Calculated properties

Q: What does CCSD(T)//ωB97X-D3(BJ) give for the gas-phase dissociative ionization e⁻ + Y(NMe2)2(OH) → Y(NMe2)2 + OH⁺ + 2 e⁻ (remark: not checked against measurements)?
A: The thermochemical onset at 0 K is 18.33 eV.

Task: estimate the CCSD(T)//ωB97X-D3(BJ) result for the gas-phase dissociative electron attachment e⁻ + SiF2(OSiMe3) → SiF(OSiMe3)⁻ + F (remark: not checked against measurements).
Answer: thermochemical onset at 0 K 4.50 eV

Task: estimate the B2GP-PLYP-D3(BJ)//ωB97X-D3(BJ) result for the gas-phase dissociative electron attachment e⁻ + WCl5(NHtBu) → WCl4(NHtBu) + Cl⁻ (remark: not checked against measurements).
Answer: thermochemical onset at 0 K -1.31 eV

Q: What does PBE0-D3(BJ)//ωB97X-D3(BJ) give for the gas-phase ion-pair formation e⁻ + MoCl(NCMe)2 → MoCl(NCMe)⁻ (rearranged) + MeCN⁺ + e⁻ (NCMe: acetonitrile) (remark: not checked against measurements)?
A: The thermochemical onset at 0 K is 12.24 eV.

Q: What does B2GP-PLYP-D3(BJ)//ωB97X-D3(BJ) give for the gas-phase dissociative electron attachment e⁻ + Se(NEt2)(OH) → Se(OH) + NEt2⁻ (remark: not checked against measurements)?
A: The thermochemical onset at 0 K is 1.57 eV.

Q: What does PBE0-D3(BJ)//ωB97X-D3(BJ) give for the gas-phase dissociative ionization e⁻ + VHEt3 → VHEt2 + C2H5⁺ + 2 e⁻ (remark: not checked against measurements)?
A: The thermochemical onset at 0 K is 9.89 eV.

Q: What does r2SCAN-D4//ωB97X-D3(BJ) give for the gas-phase dissociative ionization e⁻ + CoCp(CO)(OH2) → Co(CO)(OH2) + Cp⁺ + 2 e⁻ (remark: not checked against measurements; a ground state's spin is unsure)?
A: The thermochemical onset at 0 K is 11.13 eV.

Q: What does r2SCAN-D4//ωB97X-D3(BJ) give for the gas-phase dissociative electron attachment e⁻ + CoF(iPr-amd) → Co(iPr-amd)⁻ + F (iPr-amd: N,N'-diisopropylacetamidinato) (remark: not checked against measurements; a ground state's spin is unsure)?
A: The thermochemical onset at 0 K is 5.02 eV.

Q: What does PBE0-D3(BJ)//ωB97X-D3(BJ) give for the gas-phase ion-pair formation e⁻ + MnCp(CO)(NH3) → MnCp(NH3)⁻ (as loosely held pieces) + CO⁺ + e⁻ (remark: not checked against measurements; a ground state's spin is unsure)?
A: The thermochemical onset at 0 K is 14.47 eV.

Task: estimate the CCSD(T)//ωB97X-D3(BJ) result for the gas-phase ion-pair formation e⁻ + AlMe2(CH2Ph) → AlMe(CH2Ph)⁺ (rearranged) + CH3⁻ + e⁻ (remark: not checked against measurements).
Answer: thermochemical onset at 0 K 9.27 eV

Task: estimate the PBE0-D3(BJ)//ωB97X-D3(BJ) result for the gas-phase ion-pair formation e⁻ + Se(NMe2) → Se⁻ + NMe2⁺ (rearranged) + e⁻ (remark: not checked against measurements).
Answer: thermochemical onset at 0 K 6.41 eV

Task: estimate the PBE0-D3(BJ)//ωB97X-D3(BJ) result for the ionizing electron–W(PF3)4 collision producing W(PF3)3 + PF3⁺ + 2e in the gas phase (remark: not checked against measurements).
Answer: thermochemical onset at 0 K 13.08 eV